{"formula": "(3 3 1)-oriented Mg6Cu16Si7 surface", "sg": "#225", "xc": "DFT-r2SCAN", "surface energy [J/m2]": 1.27}
{"formula": "CuCdAuSiTe4", "sg": "I-4", "xc": "r2SCAN's bands fitted to HSE06's (with spin-orbit coupling)", "band gap of the bands used, in HSE06 with spin-orbit coupling [eV]": 0.88}
{"formula": "Mg2InPN4", "sg": "Pc", "xc": "HSE06+D3", "formation energy [eV/atom]": -0.85}
{"formula": "Mn3Co3Ga2", "sg": "#47", "xc": "DFT-r2SCAN", "volume [Å³/atom]": 12.8}
{"formula": "Rb2SiAs2", "sg": "Ibam", "xc": "DD-RSH-CAM with spin-orbit coupling", "calculated band gap [eV]": 2.16}
{"formula": "CaCuMg30O32", "sg": "P4/mmm", "xc": "r2SCAN+U", "largest atomic moment [μB]": 0.71, "magnetisation [T]": 0.00, "lead of parallel spins over the best other order [meV per magnetic atom]": -2}
{"formula": "Ca4Nb2O9", "sg": "#165", "xc": "G0W0 with spin-orbit coupling", "calculated band gap [eV]": 6.27}
{"formula": "Rb2Au3Sb4", "sg": "#69", "xc": "DFT-r2SCAN", "density [g/cm³]": 6.97, "energy above competing phases [meV/atom]": 45, "cohesive energy [eV/atom]": 2.76, "states at Fermi level [per eV per atom]": 0.23}
{"formula": "B27 hafnium monoboride", "xc": "DFT-r2SCAN", "lowest optical vibration at Γ [cm⁻¹]": 129, "highest vibration at Γ, without the longitudinal shift [cm⁻¹]": 645}
{"formula": "Y2Ru2O7", "sg": "Fd-3m", "xc": "DFT-r2SCAN", "remark": "the magnetic order is undecided", "magnetic moment [μB/atom]": 0.00}
{"formula": "(1 1 -1)-oriented NbIBr2Cl surface", "sg": "#12", "xc": "r2SCAN+rVV10", "remark": "perhaps lowered by a distortion", "surface energy [J/m2]": 0.19}
{"formula": "Sr2BiScO6", "sg": "#14", "xc": "r2SCAN+rVV10", "shear modulus [GPa]": 78, "Young's modulus [GPa]": 199}